Simulation summary

Q: What does hybrid DFT (HSE06) give for an O dangling bond with a single Si back-bond near the SiO₂/Si(111) interface (4.2 Å into the amorphous SiO2 from interface 1) (remark: one site in one model; one charge is only metastable; the defect moves or rebonds away from this site; a nearby site is lower; a lower state of another sort isn't counted; its rebonding leaves an atom further out short of a bond; this method missed its lab check)?
A: The E_t − E_v (0/-1), Si is 2.35 eV.

Task: estimate the HISS result for a Si vacancy containing 3 H atoms close to the interface between Si₃N₄ and the underlying Si(001) (1.2 Å into the Si from interface 1) (remark: one site in one model; the same calculation in HSE06 missed its lab check).
Answer: E_t − E_v (0/-1), Si 1.11 eV

Q: What does HISS give for an O vacancy near the interface of HfO₂ on SiO₂ on Si(001) (1.7 Å into the amorphous SiO2 from interface 3, the second interface of SiO2 with HfO2, at a site bonded to 2 Si) (remark: one site in one model; not converged with the cell's size; the same calculation in HSE06 missed its lab check)?
A: The E_t − E_v (+2/0), Si is 0.18 eV.

Q: What does HISS give for N on Si's site near the interface of Si4O5N2 on Si(001) (7.3 Å into the Si from interface 1) (remark: one site in one model; the same calculation in HSE06 missed its lab check)?
A: The E_t − E_v (+1/0), Si is 0.25 eV and the E_t − E_v (0/-1), Si is 1.23 eV.

Q: What does DFT (r2SCAN) give for interstitial O near the interface of Si2N2O on Si(001) (0.3 Å into the Si from interface 2, bonded to 2 Si at charge 0, bonded to 2 Si at charge -2) (remark: one site in one model; one charge is only metastable; its rebonding leaves an atom further out short of a bond; the defect moves or rebonds away from this site; the same calculation in HSE06 missed its lab check)?
A: The E_t − E_v (0/-1), Si is 2.14 eV.

Task: estimate the HISS result for Hf replacing Si near the interface of HfO₂ on Si(001) (2.7 Å into the Si from interface 2, the lower (001) face of Si against HfO2, at a site bonded to 4 Si) (remark: one site in one model; not converged with the cell's size).
Answer: E_t − E_v (+1/0), Si 0.04 eV

Task: estimate the TASK result for a Si vacancy near the interface of a Hf₀.₅Zr₀.₅O₂/SiO₂ stack on Si(001) (1.7 Å into the Si from interface 1, the upper (001) face of Si against SiO2, at a site bonded to 4 Si) (remark: one site in one model; one charge is only metastable; includes a wider rearrangement of the stack; the same calculation in HSE06 missed its lab check).
Answer: E_t − E_v (0/-1), Si 1.74 eV